Simulation summary

r2SCAN+rVV10 gives a sheet of SnSb2S2Te2 in R3m (2 layers) (remark: doubtful) a VBM depth below vacuum of 5.26 eV.

r2SCAN predicts that Fe2O3(10-11) surface in No. 167 (t_film = 5.8 Å) has a net magnetization of 1.33 μB/atom.

In experiments on GeSe2 (phase not stated), the formation enthalpy is -93.2 kJ/mol (single crystal, 298.15 K, mean of two discrepant calorimetric methods, uncertainty 12 kJ/mol, fluorine combustion). PBEsol predicts that GeSe2 in No. 152 has a formation energy per atom of -0.14 eV/atom.

PBEsol predicts that the neutral Ti_Zr defect in HfZrTiN3 in No. 44 (30-atom supercell, elemental reference states) has a defect formation energy of 0.11 eV.

r2SCAN predicts that YSc2N3(010) surface in No. 12 (t_film = 14.8 Å) has a surface energy γ of 2.42 J/m^2.

PBE+D3(BJ) gives a 2D slab of ordered In0.5Ga0.5Se in No. 186 (4-layer-thick film) an average nearest-neighbour interatomic distance of 2.572 Å, a distance between the outermost atomic planes of 29.67 Å and an average spacing between neighboring layers of 8.182 Å.

PBEsol gives SnSi2Ge3(100) surface in No. 31 (4.0-Å-thick slab passivated with hydrogen) an excess energy per unit surface area vs. the bulk and free H2 molecules of 0.274 J/m^2.

PET-OMAD-S (machine-learned potential) gives PbSnSeS in No. 5 a cell volume per atom of 26.3 Å^3/atom.